Q: What does PET-OMat-S (machine-learned potential) give for TaTiCo₃Cu in #160?
A: The lowest optical phonon frequency at Γ (imaginary shown as negative) is -44.95 cm⁻¹.

Task: estimate the GGA-PBEsol result for NbZrW2C4 in P2/m.
Answer: lowest optical phonon frequency at Γ (imaginary shown as negative) -77.08 cm⁻¹

Task: estimate the r²SCAN result for Pb₂SbTaO₆ in #148 (under an applied pressure of 6 GPa).
Answer: lowest optical phonon frequency at Γ (imaginary shown as negative) -121.8 cm⁻¹

Task: estimate the PET-OMat-S (machine-learned potential) result for Nb₂MnIr₂NiAl₂ in #115.
Answer: lowest optical phonon frequency at Γ (imaginary shown as negative) 65.20 cm⁻¹